Computed values

crystal  space group  system  theory  result
LiNpZrSe4  Imma  -  r2SCAN+rVV10  site-resolved magnetic moment (Np) 3.63 Bohr magnetons; site-resolved magnetic moment (Zr) 0.08 Bohr magnetons
NaEuTi2O6  Pmn21, #31  -  r2SCAN  Ti–O nearest-neighbor distance 1.89 Å; Eu–O nearest-neighbor distance 2.33 Å; Na–O nearest-neighbor distance 2.34 Å
Mg4Pt3Au  R-3m, #166  -  r2SCAN  plasma energy ħω_p 7.51 eV; r.m.s. Fermi speed 10.5 ×10⁵ m/s; ρ_0λ product 9.42 ×10⁻¹⁶ Ω m²; smallest intraband plasma frequency 7.50 eV; max. plasma freq. 7.53 eV; ρλ along the most favorable axis 9.35 ×10⁻¹⁶ Ω m²
PrZn2Al2  I4/mmm  -  r2SCAN  Fermi-level density of states 0.27 per eV per atom
Ag5Cl2F3  C2/m, #12  -  r2SCAN shifted to the HSE06 gap  refractive index extrapolated to infinite wavelength 2.02; optical permittivity ε_opt 4.07; refractive index n (λ = 589 nm) 2.11; birefringence in the long-wavelength limit 0.048; birefringence at a wavelength of 589 nm 0.079; direct absorption onset at α = 1 μm⁻¹ 2.71 eV
Ca2Ni4Sb3As  P-4m2, #115  -  r2SCAN  Fermi-level density of states 0.52 per eV per atom
BaPd6Ge4  P-6m2, #187  -  r2SCAN  product of resistivity and electron mean free path along the least favourable axis 29.4 ×10⁻¹⁶ Ω m²
Ti2NiPtAl2  P-6m2, #187  -  r2SCAN  magnitude of the Ti spin magnetic moment with spin-orbit coupling 0.42 Bohr magnetons
Nb4AuC2S  P-6m2, #187  -  r2SCAN  4d-projected local density of states at the Fermi level per eV per niobium atom 0.57; 5d-projected local density of states at the Fermi level per eV per gold atom 0.14; 2p-projected local density of states at the Fermi level per eV per carbon atom 0.071; 3p-projected local density of states at the Fermi level per eV per sulfur atom 0.10
ZnSeO4  I-4  -  r2SCAN  in-plane (ab) electron effective mass 0.60 m₀; electron effective mass along [001] 0.53 m₀
LaScO2S  P4mm, #99  -  r2SCAN  B/G ratio 2.48; longitudinal wave speed c_L 5.83 km s⁻¹; v_t 2.99 km s⁻¹; mean sound speed 3.35 km s⁻¹; Debye temp. 378 K; κ_min 0.94 W/(m·K)
C16H15NO3S  P-1, #2  -  r2SCAN + spin-orbit coupling  r2SCAN-calculated gap including spin-orbit effects 3.15 eV
Bi3AsTe3  P21/m  -  r2SCAN+rVV10  energy separation ΔE to the next valence band 0.08 eV
Y6RhAu5  Immm, #71  -  r2SCAN  Y–Rh nearest-neighbor distance 3.03 Å; Y–Au nearest-neighbor distance 3.06 Å
Cs2LuP2S7  C2, #5  -  HSE06  calculated smallest direct band-gap energy E_g,dir 3.35 eV; calculated fundamental gap including spin–orbit effects 3.32 eV
Co4NiGa5  P4/mmm, #123  -  r2SCAN  stiffness matrix element C11 254 GPa; stiffness matrix element C12 147 GPa; stiffness matrix element C13 146 GPa; stiffness matrix element C33 241 GPa; stiffness matrix element C44 116 GPa; stiffness matrix element C66 115 GPa
C10H10N2O4  P21/c, #14  -  HSE06  calculated smallest direct band-gap energy E_g,dir 3.42 eV; calculated fundamental gap including spin–orbit effects 3.42 eV
YbAu2  I4/mmm, #139  -  r2SCAN  plasma energy ħω_p 3.12 eV; r.m.s. Fermi speed 2.10 ×10⁵ m/s; ρ_0λ product 14.7 ×10⁻¹⁶ Ω m²; smallest intraband plasma frequency 2.96 eV; max. plasma freq. 3.40 eV; ρλ along the most favorable axis 12.9 ×10⁻¹⁶ Ω m²
Pd8Sb2As  C2/m, #12  antimony-121 Mössbauer spectra  r2SCAN  Sb Mössbauer isomer shift with respect to InSb 1.77 mm/s; eQV_zz(Sb) -1.54 mm/s; V_zz(Sb) 3.52 ×10²¹ V/m²; EFG asymmetry parameter η at the Sb site 0.14
LaCu3O4  Pm-3n, #223  -  r2SCAN+U  plasma energy ħω_p 1.99 eV; r.m.s. Fermi speed 2.75 ×10⁵ m/s; ρ_0λ product 36.8 ×10⁻¹⁶ Ω m²; degree of transport spin polarisation -100 %
Ti3Sn  Cmcm, #63  -  r2SCAN  3d-projected local density of states at the Fermi level per eV per titanium atom 0.67; 5s-projected local density of states at the Fermi level per eV per tin atom 0.004; 5p-projected local density of states at the Fermi level per eV per tin atom 0.078
NaCdGaF6  P-31c, #163  -  r2SCAN  hole effective mass in the ab plane 4.1 m₀; hole eff. mass (c direction) 3.0 m₀
La2MgRh3Ge4  P-4m2, #115  -  r2SCAN  Fermi-level density of states 0.59 per eV per atom
ZrMoAl  Imma, #74  -  r2SCAN  average Bader volume of Zr 15.9 Å3; average Bader volume of Mo 23.8 Å3; average Bader volume of Al 13.9 Å3
V2NiGa  Immm, #71  -  r2SCAN  mean Bader charge on vanadium atoms 0.64 e; mean Bader charge on nickel atoms -0.86 e; mean Bader charge on gallium atoms -0.41 e
Ti4WGa3  I4/mmm, #139  -  r2SCAN  calculated fundamental gap including spin–orbit effects 0.00 eV
ScMg2Au  F-43m, #216  -  r2SCAN  real permittivity ε′ at 633 nm -1.8; imaginary dielectric function ε_2(633 nm) 12
Mg5Al2  C2/m, #12  -  r2SCAN  calculated band gap 0.00 eV
CaLaNi10  Pmmm, #47  -  r2SCAN  atomic volume 13.7 A^3/atom
RbTmGeTe3  P21/m  -  r2SCAN+rVV10  atomic volume 35.6 A^3/atom
Pd2RhSe4  P-1  -  r2SCAN  CIELAB lightness 78; a* coordinate in CIELAB color space 0.00; colour coordinate b* 2; C*_ab 2
CaYAgTe2Se  Cmcm, #63  -  r2SCAN+rVV10  calculated smallest direct band-gap energy E_g,dir 1.40 eV; calculated fundamental gap including spin–orbit effects 0.97 eV